Calculated properties

Calculations on a complex of a Mg dopant on an Al site and a N-site vacancy in aluminium nitride (charge +1, spin 1/2, about Cs symmetry, nucleus: Al with 4 N at 1.87 to 1.92 Å, 2.98 Å from the atom with the most spin, mean of 2 alike) with DD-PBE0 on HSE06 geometries yield a quadrupole coupling constant CQ(²⁷Al) of -3.07 MHz and a local spin population from Voronoi analysis of 0.003 electrons.